DFT results

r2SCAN+D3(BJ) predicts that PdSnSe4 (P2/m) has an energy of formation of -0.38 eV per atom.

r2SCAN gives sodium replacing cadmium (Na_Cd) in cubic cadmium sulfide (F-43m, No. 216) (1 in 16) a lattice constant a of 5.887 Å, a mean distance from the doped site to its 4 nearest neighbours of 2.662 Å and a change in volume per atom of 0.489 %.

OFR2 gives bismuth replacing silicon (Bi_Si) in epsilon-iron monosilicide (1 in 16) (remark: doubtful: it includes the strain energy of another functional's geometry) a substitution energy of 5.08 eV.

N12-SX gives Cs₂MgSnTe₄ (I-42m, No. 121) a calculated smallest direct gap of 2.310 eV and a hole mass (harmonic mean over directions) of 0.591 m_e.

r2SCAN gives a (100)-oriented film of LaIrAl₃ (about 9 Å thick, with In for the outermost Al) (remark: doubtful) a density of states within about 0.2 eV of the Fermi level of 0.671 states/eV per atom.

EV93 gives Hg substituting for In in φ-AgIn2 (I4/mcm) (1 in 16) a density of states within about 0.4 eV of the Fermi level of 0.369 states/eV per atom.

HSE06 gives lanthanum replacing ytterbium (La_Yb) in Yb₄Os₇Ge₆ (Im-3m, No. 229) (1 in 8) a density of states within about 0.4 eV of the Fermi level of 0.556 states/eV per atom.

HSE06 gives mercury replacing silver (Hg_Ag) in AgH₃NBr (P2₁/m, No. 11) (1 in 8) (remark: doubtful) a calculated widest gap near the Fermi level of 1.481 eV.

rVV10 gives WMo₂ReSe₈ (Pm, No. 6) (remark: without LO-TO splitting) a top optical phonon of 306 cm⁻¹.

r2SCAN gives a (100)-oriented film of MoAlSb (about 9 Å thick, with In for the outermost Al) a density of states within about 0.2 eV of the Fermi level of 0.634 states/eV per atom.

HSE06 predicts that the (100) face of TiCrN (P4/nmm, No. 129) (4.4 Å film) (remark: doubtful: this k-mesh is coarse for a metal) has a work function of 3.45 eV.

HSEsol gives a (11-20) film of La2PtPd (about 8 Å thick ({110} on the underlying cubic axes), with Gd for the outermost La) a net moment of 1.86 μB per atom.

DD-PBE0 predicts that silver replacing strontium (Ag_Sr) in Sr₃ScRhO₆ (R-3c, No. 167) (1 in 12) has a net spin moment of the cell of 1 μB and a largest spin moment on one atom of 0.225 μB.

PBEsol predicts that SmSeO₃Cl (Pnma, No. 62) has a calculated widest gap near the Fermi level of 2.332 eV and a calculated gap between filled and empty levels of 0.108 eV.

PBEsol gives the (100) face of TaGa₂Al (I4/mmm, No. 139) (11.4 Å film) a surface energy of 1.78 J/m².

r2SCAN predicts that cadmium replacing magnesium (Cd_Mg) (site 2 of 3) in SrMg₉Y₂ (C2/m, No. 12) (1 in 27) has a density of states within about 0.4 eV of the Fermi level of 0.730 states/eV per atom.

r2SCAN+D3(BJ) predicts that a neutral nitrogen vacancy (V_N) (next to 1 Si) in Mg₂SnSiN₄ (P222₁, No. 17) (32-atom cell, from the pure elements) (remark: doubtful: it includes the strain energy of another functional's geometry) has a defect formation energy of 3.57 eV.

HISS predicts that the (100) face of Au₃Ag₄ (C2/m, No. 12) (12.3 Å film) has a work function of 4.62 eV.

MS-B86bl predicts that platinum replacing nickel (Pt_Ni) in Cr₂NiB₂ (Immm, No. 71) (1 in 7) has a density of states within about 0.4 eV of the Fermi level of 0.608 states/eV per atom.

vdW-DF3-opt2 predicts that Hf2NiCu3Al2 (P3m1) has a density of states within about 0.4 eV of the Fermi level of 0.443 states/eV per atom.

r2SCAN predicts that a neutral cobalt antisite on the nickel site (Co_Ni) (next to 8 Cu and 4 Ni) in CoNi₃Cu₄ (P-4m2, No. 115) (32-atom cell) has a density of states within about 0.4 eV of the Fermi level of 0.790 states/eV per atom, a spin polarisation near the Fermi level of -57.11 %, a net spin moment of the cell of 14.65 μB and a largest spin moment on one atom of 2.005 μB.

r2SCAN+SOC gives Sc₂Pt₃Sn (P-3m1, No. 164) a density of states within about 0.4 eV of the Fermi level of 0.475 states/eV per atom.

PBEsol gives Zr₁₂Fe₆Al₁₇Ni (C2, No. 5) (remark: not the ground state; doubtful: the cells may be in different spin or electronic states, so their differences needn't come from the stated change) a spin polarisation near the Fermi level of 0.53 % and a largest spin moment on one atom of 0.970 μB.

r2SCAN predicts that a neutral molybdenum vacancy (V_Mo) in Ti₃MoSi₄ (Pmmm, No. 47) (32-atom cell, from the pure elements) has a defect formation energy of 1.14 eV.

r2SCAN+SOC gives a neutral interstitial hydrogen atom (Hᵢ) in La₂Ir₂Ni (C2/m, No. 12) (30-atom cell, from the pure elements) (remark: doubtful: it includes the strain energy of another functional's geometry) a defect formation energy of -0.24 eV.

r2SCAN gives a neutral selenium vacancy (V_Se) in a sheet of Ge₂SSe (32-atom cell) an ionization potential of 4.57 eV.

HSE06 gives a neutral platinum vacancy (V_Pt) (next to 6 Hf, 2 Pt and 4 Si) in HfPtSi (P2₁/m, No. 11) (36-atom cell, from the pure elements) (remark: doubtful: it includes the strain energy of another functional's geometry) a defect formation energy of 3.36 eV.

r2SCAN gives the (11-20) face of SrFeO₆I (P312, No. 149) (10.4 Å film) (remark: not the ground state; doubtful: two programs disagree under PBEsol) a net moment of 0.44 μB per atom.

r2SCAN+SOC predicts that the (10-11) surface of VW8Mo4 (R-3m) (11.4 Å film) has a work function of 4.12 eV.

r2SCAN+rVV10 predicts that Y₂Ni₃TlGe₄ (P-4m2, No. 115) has a volume of 17.2 Å³ per atom.

HSE06 predicts that Al₆AsSb₅ (C2, No. 5) has a lattice constant a of 13.61 Å, a lattice constant b of 6.081 Å, a lattice constant c of 8.616 Å, a density of 4.152 g/cm³, a mean distance to the nearest neighbour of 2.589 Å and a β of the conventional cell of 108.4 °.

PET-MAD-S 1.6 (machine-learned potential) predicts that Bi4SSeTe4 (Cm) (remark: doubtful: it includes the strain energy of another functional's geometry) has an energy of formation of -0.31 eV per atom.